Calculations on a single Ge interstitial in silicon-rich amorphous SiN:H with 13% H content (net charge +4, mean of per-cell minimum-energy sites) with r2SCAN (remark: this method missed its lab check; the glass is a bond-switching model) yield a shortest Ge–X distance (X = any atom) of 1.83 Å.
Calculations on substitutional Ge (Au site) at the 1/2⟨110⟩ dislocation of 60° character in Au (space group Fm-3m, cubic) (Burgers vector b = 1/2⟨110⟩, ξ = ⟨110⟩, glide on (111), linear defect density of 1 per 8.7 Å) with PBEsol yield a nearest-neighbor distance of Ge at the dislocation core of 2.67 Å, a Loewdin partial charge of the germanium atom at the dislocation core of -0.78 e, a distance of the lowest-energy site from the dislocation core centre of 6.1 Å and a ΔV/V (Voronoi) of its most favorable site in the clean core of 0.0 %.